## Tm7IrS5 (Cmc21)
r2SCAN meta-GGA results
density: 9.25 g/cm³
energy above competing phases: 3 meV/atom
states at Fermi level: 0.39 per eV per atom

## YNiGa<sub>5</sub> (P4/mmm, tetragonal)
r2SCAN meta-GGA results
density: 6.84 g/cm³
energy above competing phases: 23 meV/atom
cohesive energy: 3.76 eV/atom
states at Fermi level: 0.37 per eV per atom

## Y<sub>4</sub>Sb<sub>3</sub>Se (Cmmm, orthorhombic)
r2SCAN meta-GGA results
density: 5.83 g/cm³
energy above competing phases: 4 meV/atom
cohesive energy: 4.90 eV/atom
states at Fermi level: 0.24 per eV per atom

## Zr2C (P-3m1)
r2SCAN meta-GGA results
density: 6.18 g/cm³
energy above competing phases: 45 meV/atom
cohesive energy: 7.03 eV/atom
states at Fermi level: 0.50 per eV per atom

## KAu<sub>6</sub>In<sub>4</sub> (P-6, hexagonal)
r2SCAN+rVV10 results
density: 11.71 g/cm³
energy above competing phases: 29 meV/atom
cohesive energy: 3.39 eV/atom
states at Fermi level: 0.34 per eV per atom

## clinohedrite (CaZnSiO<sub>4</sub>·H<sub>2</sub>O)
r2SCAN meta-GGA results
density: 3.35 g/cm³
energy above competing phases: -11 meV/atom
cohesive energy: 4.98 eV/atom
lab value: density 3.25 g/cm³ (clinohedrite, calculated from unit cell, X-ray)

## Hf<sub>3</sub>Ir<sub>5</sub>B<sub>2</sub> (P4/mbm, tetragonal)
r2SCAN+rVV10 results
density: 17.65 g/cm³
energy above competing phases: 85 meV/atom
cohesive energy: 7.96 eV/atom
states at Fermi level: 0.24 per eV per atom

## Sc<sub>7</sub>Ga<sub>2</sub>Te<sub>2</sub> (Imm2, orthorhombic)
r2SCAN+rVV10 results
density: 4.75 g/cm³
energy above competing phases: 20 meV/atom
cohesive energy: 4.50 eV/atom
states at Fermi level: 0.59 per eV per atom

## 1T-Ta2CS2 (P-3m1)
vdW-DF-cx results
density: 9.26 g/cm³
energy above competing phases: 18 meV/atom
states at Fermi level: 0.26 per eV per atom

## SbTe (P-3m1)
rev-vdW-DF2 results
density: 6.38 g/cm³
energy above competing phases: 1 meV/atom
states at Fermi level: 0.02 per eV per atom

## NaGdGa<sub>4</sub> (P-6m2, hexagonal)
r2SCAN meta-GGA results
density: 6.39 g/cm³
energy above competing phases: 3 meV/atom
cohesive energy: 3.22 eV/atom
states at Fermi level: 0.06 per eV per atom

## Ca<sub>5</sub>Hg<sub>3</sub> (I4/mcm, tetragonal)
r2SCAN+rVV10 results
density: 5.53 g/cm³
energy above competing phases: 9 meV/atom
cohesive energy: 2.14 eV/atom
states at Fermi level: 0.79 per eV per atom

## orthorhombic CaPbO<sub>3</sub>
r2SCAN+rVV10 results
density: 7.25 g/cm³
energy above competing phases: 9 meV/atom
cohesive energy: 4.78 eV/atom

## Ba<sub>4</sub>Nb<sub>2</sub>O<sub>9</sub> (P321, trigonal)
r2SCAN meta-GGA results
density: 5.63 g/cm³
energy above competing phases: -29 meV/atom
cohesive energy: 6.26 eV/atom

## Cs<sub>2</sub>MgF<sub>4</sub> (I4/mmm, tetragonal)
r2SCAN+rVV10 results
density: 4.85 g/cm³
energy above competing phases: -4 meV/atom
cohesive energy: 4.39 eV/atom

## Rb<sub>2</sub>AgPS<sub>4</sub> (P-1, triclinic)
r2SCAN meta-GGA results
density: 3.29 g/cm³
energy above competing phases: -6 meV/atom
cohesive energy: 3.33 eV/atom

## Cu<sub>2</sub>ZnGeSe<sub>2</sub>S<sub>2</sub> (C2, monoclinic)
r2SCAN meta-GGA results
density: 5.04 g/cm³
energy above competing phases: 12 meV/atom
cohesive energy: 3.51 eV/atom

## Ti<sub>4</sub>ON<sub>3</sub> (Pm-3m, cubic)
r2SCAN meta-GGA results
density: 5.44 g/cm³
energy above competing phases: 59 meV/atom
cohesive energy: 6.59 eV/atom
states at Fermi level: 0.47 per eV per atom

## AgHg<sub>4</sub>Se<sub>5</sub> (R3m, rhombohedral)
r2SCAN meta-GGA results
density: 7.55 g/cm³
energy above competing phases: 46 meV/atom
cohesive energy: 1.92 eV/atom
states at Fermi level: 0.33 per eV per atom

## BaCaZr<sub>2</sub>O<sub>6</sub> (I4mm, tetragonal)
r2SCAN meta-GGA results
density: 5.19 g/cm³
energy above competing phases: 77 meV/atom
cohesive energy: 6.77 eV/atom

## Ba<sub>4</sub>Mg<sub>3</sub>Al<sub>5</sub> (P6<sub>3</sub>/mmc, hexagonal)
r2SCAN+rVV10 results
density: 3.65 g/cm³
energy above competing phases: 32 meV/atom
cohesive energy: 2.97 eV/atom
states at Fermi level: 0.42 per eV per atom

## Sc2AlN (C2/c)
r2SCAN meta-GGA results
density: 3.37 g/cm³
energy above competing phases: 116 meV/atom
cohesive energy: 5.35 eV/atom
states at Fermi level: 0.33 per eV per atom

## perovskite YCrO<sub>3</sub>
r2SCAN+U+rVV10 results
density: 5.77 g/cm³
energy above competing phases: -73 meV/atom
lab value: density 5.746 g/cm³ (perovskite, from unit-cell volume)

## ZrGe<sub>2</sub> (Cmcm, orthorhombic)
r2SCAN+rVV10 results
density: 7.24 g/cm³
energy above competing phases: -61 meV/atom
cohesive energy: 5.36 eV/atom
states at Fermi level: 0.26 per eV per atom

## BaLa<sub>2</sub>CoO<sub>5</sub> (P4/mbm, tetragonal)
r2SCAN meta-GGA results
density: 6.83 g/cm³
cohesive energy: 6.11 eV/atom

## MnGe<sub>2</sub>Se<sub>4</sub> (P2<sub>1</sub>/m, monoclinic)
r2SCAN+rVV10 results
density: 4.89 g/cm³
energy above competing phases: 81 meV/atom
cohesive energy: 3.58 eV/atom

## alpha-P<sub>4</sub>S<sub>4</sub> (C2/c, monoclinic)
r2SCAN+rVV10 results
density: 2.26 g/cm³
energy above competing phases: 24 meV/atom
cohesive energy: 3.47 eV/atom
lab value: density 2.22 g/cm³ (α, 290 K, monoclinic)

## Gd<sub>3</sub>InO<sub>6</sub> (R-3, rhombohedral)
r2SCAN+rVV10 results
density: 7.60 g/cm³
energy above competing phases: 8 meV/atom
cohesive energy: 6.56 eV/atom

## ReIr (P-6m2, hexagonal)
r2SCAN meta-GGA results
density: 21.92 g/cm³
energy above competing phases: 107 meV/atom
cohesive energy: 7.54 eV/atom
states at Fermi level: 0.64 per eV per atom

## HfNbGaC (P-3m1, trigonal)
r2SCAN meta-GGA results
density: 9.58 g/cm³
energy above competing phases: 35 meV/atom
cohesive energy: 6.53 eV/atom
states at Fermi level: 0.28 per eV per atom

## Mg<sub>2</sub>CdS<sub>3</sub> (Cmc2<sub>1</sub>, orthorhombic)
r2SCAN+rVV10 results
density: 3.06 g/cm³
energy above competing phases: 33 meV/atom
cohesive energy: 3.73 eV/atom

## CuV<sub>2</sub>Te<sub>4</sub> (C2/m, monoclinic)
r2SCAN+rVV10 results
density: 6.89 g/cm³
energy above competing phases: 63 meV/atom
cohesive energy: 3.81 eV/atom
states at Fermi level: 0.35 per eV per atom